| formula | system | theory | remark | average bond length for the stretching mode [angstrom] |
|---|---|---|---|---|
| α-quartz SiO2(0001), geminal silanol density 9.7 nm⁻² | band of the O-H stretch of weakly hydrogen-bonded OH bonded to Si (one mode per cell) at the reacting site after the step O-H* + HfCl4 → O-HfCl3* + HCl, 1.4 nm² surface cell | rev-vdW-DF2 | the product may have lower forms | 0.976 |